{"formula": "RaBi2O6", "sg": "#162", "xc": "M05", "calculated bandgap [eV]": 3.9}
{"formula": "SnCdSeTe", "sg": "#47", "case": "at 2 GPa", "xc": "HSE06", "calculated bandgap [eV]": 0.0}
{"formula": "LiCoC2O6", "sg": "#148", "xc": "PET-OMat-S (machine-learned potential)", "elastic constant C44 [GPa]": 27.18, "Poisson's ratio νH in the Hill approximation": 0.196, "longitudinal sound velocity vl (polycrystalline) [km s⁻¹]": 6.673, "shear sound speed (polycrystalline) [km s⁻¹]": 4.102, "Debye temperature (elastic) [K]": 651.4}
{"formula": "Zr2PdCu", "sg": "#123", "xc": "r²SCAN", "crystal density [g/cm^3]": 8.170, "avg. NN distance rNN [Å]": 2.842, "a [Å]": 3.332, "unit-cell edge length c [Å]": 6.451, "mean distance d_avg of the 8 nearest atoms from the Zr site [Å]": 2.856}
{"formula": "HfNbS3Te", "sg": "#156", "case": "-1.5% uniaxial strain along [1-100]", "xc": "vdW-DF-cx", "density of states within about 0.2 eV of the Fermi energy [states/eV per atom]": 0.562}
{"formula": "MnRh3Al2", "sg": "#123", "xc": "PBEsol+DMFT", "remark": "not the ground state", "maximum long-time d-shell magnetic moment in the paramagnetic phase [Bohr magnetons]": 3.921, "maximum short-time (τ = 0) d-shell moment [Bohr magnetons]": 4.030}
{"formula": "LiRuO3", "sg": "#11", "xc": "PBEsol", "volume per atom [Å^3/atom]": 12}
{"formula": "Nb4C3P", "sg": "R-3m", "xc": "r2SCAN+SOC", "heat of formation [eV atom⁻¹]": -0.7}